H interstitial near the amorphous HfO2/monolayer WSe2 interface, 0.4 Å into the monolayer WSe2 from interface 1, bonded to 1 O at charge +1, bonded to 1 Hf at charge -1 by r2SCAN+rVV10 (remark: one site in one model; one charge is only metastable; its depth differs with its charge; the same calculation in HSE06 missed its lab check) -> (+1/0) charge transition level above the VBM of monolayer WSe2 2.24 eV, (0/-1) charge transition level above the VBM of monolayer WSe2 -0.32 eV